First-principles data

Crystal, Symmetry, Case, Theory, Mass per unit volume [g/cm³], ⟨d_NN⟩ [Å], Cell parameter a [Å], b-axis length [Å], Unit-cell parameter c [Å], β (conventional cell) [deg]
monoclinic PtCoMgSi₂, C2/m, 1 + 1 superlattice, r2SCAN, 7.343, 2.417, 5.329, 6.689, 8.491, 91.61